First-principles data

a shorted capacitor of polar (Pca21) HfO2 (111) between W-ended WN(0001) electrodes, 6 cation planes thick, NiAs-type WN strained to fit the film, abrupt single-domain model, polarization counted from cubic fluorite by PBEsol with a finer k-mesh on r2SCAN+rVV10 geometries (remark: the same calculation in HSE06 missed its lab check; the electrode is strained by up to 5.0%) → electron barrier Φe at the interface with negative bound polarization charge 1.39 eV, n-type Schottky barrier with polarisation pointing towards the interface 2.04 eV, EF − EV at the interface that the polarisation points away from 2.97 eV, p-type SBH (polarization into the interface) 2.32 eV
(001)-oriented polar orthorhombic HfO2 (space group Pca2_1) between short-circuited (110)-oriented tungsten electrodes, 6 cation planes thick, bcc W strained to fit the film, abrupt single-domain model, polarization counted from cubic fluorite by HSE06 band edges on the r2SCAN+rVV10 line-up (remark: this method missed its lab check; the film is so thin that its interfaces distort its middle) → electron barrier Φe at the interface with negative bound polarization charge 2.33 eV, n-type Schottky barrier with polarisation pointing towards the interface 2.59 eV, EF − EV at the interface that the polarisation points away from 3.86 eV, p-type SBH (polarization into the interface) 3.60 eV